Computed values

| formula | symmetry | functional | D_calc [g cm⁻³] | average nearest-neighbor distance ⟨dNN⟩ [Å] | unit-cell parameter a [Å] | lattice parameter b [Å] | lattice parameter c [Å] | ⟨d⟩ from the Ta site to its 8 NNs [Å] |
|---|---|---|---|---|---|---|---|---|
| TaNbMo6 | Amm2 | r2SCAN | 10.93 | 2.748 | 4.501 | 6.370 | 9.006 | 2.763 |